Calculated properties

According to r²SCAN+rVV10, PaHSeBr in R3m has a mean Bader atomic volume of protactinium of 19.3 Å3, a mean Bader atomic volume of hydrogen of 6.5 Å3, a mean Bader atomic volume of selenium of 32.6 Å3 and a mean Bader atomic volume of bromine of 32.4 Å3.

At the r²SCAN level, RbAl3P6O20 in C2221 shows a mean Bader atomic volume of rubidium of 27.5 Å3, a mean Bader atomic volume of aluminum of 3.3 Å3, a mean Bader atomic volume of phosphorus of 2.8 Å3 and a mean Bader atomic volume of oxygen of 16.3 Å3.

At the r²SCAN level, Ni5GaSi in P4/mmm shows a mean Bader atomic volume of nickel of 11.8 Å3, a mean Bader atomic volume of gallium of 11.3 Å3 and a mean Bader atomic volume of silicon of 10.4 Å3.

According to r²SCAN, orthorhombic GaGd2Ge in Amm2 has a mean Bader atomic volume of gadolinium of 20.5 Å3, a mean Bader atomic volume of gallium of 25.9 Å3 and a mean Bader atomic volume of germanium of 28.5 Å3.

According to r²SCAN, monoclinic CsNa2Be6B5O15 in C2 has a mean Bader atomic volume of cesium of 38.5 Å3, a mean Bader atomic volume of sodium of 8.9 Å3, a mean Bader atomic volume of beryllium of 1.3 Å3, a mean Bader atomic volume of boron of 1.7 Å3 and a mean Bader atomic volume of oxygen of 16.3 Å3.

At the r²SCAN+rVV10 level, monoclinic Pb2Rb2Te3 in C2/c shows a mean Bader atomic volume of rubidium of 30.8 Å3, a mean Bader atomic volume of lead of 31.2 Å3 and a mean Bader atomic volume of tellurium of 51.7 Å3.

According to r²SCAN, AgBiO3 in C2/m has a mean Bader atomic volume of silver of 19.9 Å3, a mean Bader atomic volume of bismuth of 13.3 Å3 and a mean Bader atomic volume of oxygen of 14.4 Å3.

At the r²SCAN level, monoclinic PaNa5S5 in C2/m shows a mean Bader atomic volume of sodium of 9.9 Å3, a mean Bader atomic volume of protactinium of 18.8 Å3 and a mean Bader atomic volume of sulfur of 37.4 Å3.